{"formula": "bare TiN(100)", "case": "TiI4 adsorbed on a full inhibitor layer of aniline (bound by aniline → C6H6N* + ½ H2; 4.5 per nm²), less one molecule per cell,, 1.78 nm² cell", "xc": "transition-state theory on rev-vdW-DF2//r2SCAN+rVV10", "remark": "not checked against measurements; its electronic state is in doubt; with estimated vibrations", "log10 of the rate constant for non-dissociative desorption in s⁻¹ at 250 °C": 13.0}
{"formula": "chlorinated monoclinic HfO2(-111) slab with a terminal Cl density of 2.3 nm⁻² and a bridging Cl density of 6.9 nm⁻²", "case": "MoF6 adsorbed, 1.31 nm² cell", "xc": "transition-state theory on ωB97M-V//r2SCAN+rVV10", "remark": "not checked against measurements; includes the strain of a crowded layer", "log10 of the rate constant for non-dissociative desorption in s⁻¹ at 150 °C": 12.6}
{"formula": "Cu2O(100) with 5.6 bridging OH per nm² (a model of copper's native oxide), carrying the product of CoCp(CO)2 → C7H4CoO2* + H* (by C-H scission)", "case": "H2 adsorbed, 1.43 nm² cell", "xc": "transition-state theory on rev-vdW-DF2//r2SCAN+rVV10", "remark": "not checked against measurements; the precursor's own reaction is doubtful", "log10 of the rate constant for non-dissociative desorption in s⁻¹ at 450 °C": 13.1}
{"formula": "hydroxylated (-111) surface of monoclinic ZrO2, with 4.5 bridging OH groups per nm²", "case": "tetrakis(dimethylamido)zirconium adsorbed on a full inhibitor layer of acetylacetone (enol) (bound by Hacac + OH* → C5H7O2* + H2O; 3.0 per nm²), 1.33 nm² cell", "xc": "transition-state theory on r2SCAN+rVV10", "remark": "not checked against measurements; with estimated vibrations", "log10 of the rate constant for non-dissociative desorption in s⁻¹ at 150 °C": 12.4}